DFT results

1. La$_3$YAu$_2$ (Pmc2$_1$, No. 26): DFT-r2SCAN volume-normalized absorption cross section of a small nanosphere in water (400–700 nm) 21 μm²/μm³, volume-normalized absorption cross section of a small nanosphere in water (700–1350 nm) 4.5 μm²/μm³
2. CaRhAs (I41md): DFT-r2SCAN volume-normalized absorption cross section of a small nanosphere in water (400–700 nm) 23 μm²/μm³, volume-normalized absorption cross section of a small nanosphere in water (700–1350 nm) 7.6 μm²/μm³
3. La$_3$PtIn$_{11}$ (P4/mmm, No. 123): DFT-r2SCAN volume-normalized absorption cross section of a small nanosphere in water (400–700 nm) 17 μm²/μm³, volume-normalized absorption cross section of a small nanosphere in water (700–1350 nm) 3.8 μm²/μm³
4. Pd$_5$AgTe (P4/mmm, No. 123): DFT-r2SCAN volume-normalized absorption cross section of a small nanosphere in water (400–700 nm) 18 μm²/μm³, volume-normalized absorption cross section of a small nanosphere in water (700–1350 nm) 4.8 μm²/μm³
5. Hf$_4$RhGa$_3$ (Pmm2, No. 25): DFT-r2SCAN volume-normalized absorption cross section of a small nanosphere in water (400–700 nm) 18 μm²/μm³, volume-normalized absorption cross section of a small nanosphere in water (700–1350 nm) 5.0 μm²/μm³
6. YNi$_5$Zn$_7$ (Imm2, No. 44): DFT-r2SCAN volume-normalized absorption cross section of a small nanosphere in water (400–700 nm) 17 μm²/μm³, volume-normalized absorption cross section of a small nanosphere in water (700–1350 nm) 4.4 μm²/μm³
7. Ti$_6$SiC$_4$ (Cmcm, No. 63): DFT-r2SCAN volume-normalized absorption cross section of a small nanosphere in water (400–700 nm) 12 μm²/μm³, volume-normalized absorption cross section of a small nanosphere in water (700–1350 nm) 5.3 μm²/μm³
8. Sc$_4$PtAl$_3$ (P4/mmm, No. 123): DFT-r2SCAN volume-normalized absorption cross section of a small nanosphere in water (400–700 nm) 16 μm²/μm³, volume-normalized absorption cross section of a small nanosphere in water (700–1350 nm) 4.0 μm²/μm³
9. SrAu4Ge3 (P4/mmm): DFT-r2SCAN volume-normalized absorption cross section of a small nanosphere in water (400–700 nm) 17 μm²/μm³, volume-normalized absorption cross section of a small nanosphere in water (700–1350 nm) 6.4 μm²/μm³
10. TaPt3 (P63/mmc): DFT-r2SCAN volume-normalized absorption cross section of a small nanosphere in water (400–700 nm) 7.4 μm²/μm³, volume-normalized absorption cross section of a small nanosphere in water (700–1350 nm) 2.9 μm²/μm³
11. La3Pt7B2 (R-3m): DFT-r2SCAN volume-normalized absorption cross section of a small nanosphere in water (400–700 nm) 15 μm²/μm³, volume-normalized absorption cross section of a small nanosphere in water (700–1350 nm) 4.7 μm²/μm³
12. Ag$_4$Sn$_2$Se$_5$ (R$\bar{3}$m, No. 166): r²SCAN+rVV10 volume-normalized absorption cross section of a small nanosphere in water (400–700 nm) 12 μm²/μm³, volume-normalized absorption cross section of a small nanosphere in water (700–1350 nm) 8.2 μm²/μm³
13. Ca$_3$NiAl$_3$Sn$_2$ (P$\bar{6}$2m, No. 189): DFT-r2SCAN volume-normalized absorption cross section of a small nanosphere in water (400–700 nm) 17 μm²/μm³, volume-normalized absorption cross section of a small nanosphere in water (700–1350 nm) 4.8 μm²/μm³
14. Ni2ZnSi (P4/mmm): DFT-r2SCAN volume-normalized absorption cross section of a small nanosphere in water (400–700 nm) 21 μm²/μm³, volume-normalized absorption cross section of a small nanosphere in water (700–1350 nm) 6.4 μm²/μm³
15. HfZrPd2 (P4/mmm): DFT-r2SCAN volume-normalized absorption cross section of a small nanosphere in water (400–700 nm) 32 μm²/μm³, volume-normalized absorption cross section of a small nanosphere in water (700–1350 nm) 4.5 μm²/μm³
16. Ca$_3$Ir$_4$Ge$_4$ (I$\bar{4}$3m, No. 217): DFT-r2SCAN volume-normalized absorption cross section of a small nanosphere in water (400–700 nm) 17 μm²/μm³, volume-normalized absorption cross section of a small nanosphere in water (700–1350 nm) 8.1 μm²/μm³
17. Y$_2$CuSe (Cmcm, No. 63): DFT-r2SCAN volume-normalized absorption cross section of a small nanosphere in water (400–700 nm) 31 μm²/μm³, volume-normalized absorption cross section of a small nanosphere in water (700–1350 nm) 7.4 μm²/μm³
18. Ni$_2$FeS$_4$ (Fd$\bar{3}$m, No. 227): DFT-r2SCAN volume-normalized absorption cross section of a small nanosphere in water (400–700 nm) 18 μm²/μm³, volume-normalized absorption cross section of a small nanosphere in water (700–1350 nm) 4.3 μm²/μm³
19. CoSi2 (Cmce): DFT-r2SCAN volume-normalized absorption cross section of a small nanosphere in water (400–700 nm) 11 μm²/μm³, volume-normalized absorption cross section of a small nanosphere in water (700–1350 nm) 8.4 μm²/μm³
20. LaMnSi2 (Cmcm): DFT-r2SCAN volume-normalized absorption cross section of a small nanosphere in water (400–700 nm) 15 μm²/μm³, volume-normalized absorption cross section of a small nanosphere in water (700–1350 nm) 5.2 μm²/μm³
21. La$_2$Mg$_6$In$_3$ (P$\bar{6}$2m, No. 189): DFT-r2SCAN volume-normalized absorption cross section of a small nanosphere in water (400–700 nm) 17 μm²/μm³, volume-normalized absorption cross section of a small nanosphere in water (700–1350 nm) 5.1 μm²/μm³
22. Sr6PdZn5 (Cmmm): DFT-r2SCAN volume-normalized absorption cross section of a small nanosphere in water (400–700 nm) 36 μm²/μm³, volume-normalized absorption cross section of a small nanosphere in water (700–1350 nm) 7.3 μm²/μm³
23. Sc$_4$BBr$_5$ (C2/m, No. 12): DFT-r2SCAN volume-normalized absorption cross section of a small nanosphere in water (400–700 nm) 13 μm²/μm³, volume-normalized absorption cross section of a small nanosphere in water (700–1350 nm) 7.6 μm²/μm³
24. Mg$_2$RuGe$_2$ (C2/m, No. 12): DFT-r2SCAN volume-normalized absorption cross section of a small nanosphere in water (400–700 nm) 14 μm²/μm³, volume-normalized absorption cross section of a small nanosphere in water (700–1350 nm) 7.0 μm²/μm³